With HSE06 + SOC, we obtain for Ga3AsS3 (space group Cm) a thermopower of the undoped material at 900 K assuming DOS-proportional scattering of -936 uV/K.